Calculated properties

crystal, case, method, remark, result
O vacancy near the interface of amorphous SiO₂ on monolayer MoS₂, "4.5 Å into the amorphous SiO2 from interface 1, total charge 0, reaction: Si-Si + H2O → Si-OH + H-Si", r²SCAN+rVV10 + harmonic transition-state theory, one path at one site in one model; may include a change elsewhere in the stack; the products have a lower arrangement; only H's modes are counted; no tunnelling; not checked against measurements, H/D KIE for the reverse step at 125 °C 2.4; H/D KIE for the reverse step at 400 °C 1.8
reaction Ru(EtCp)(dmpd)* → Ru(cyclo[C(CH2CH3)CCHCHCH])(dmpd)* + H* on Ru(10-15), "dmpd: 2,4-dimethylpentadienyl", optB88-vdW//rev-vdW-DF2, "the same calculation in rev-vdW-DF2 missed its lab check; the barrier may be far too high, as the path may not begin at the reactant's lowest pose; no saddle, as the path falls straight to the products", "top of the proposed energy profile, referenced to the adsorbed reactant 0.46 eV; barrier along the proposed path, relative to the gas-phase reactant -3.71 eV"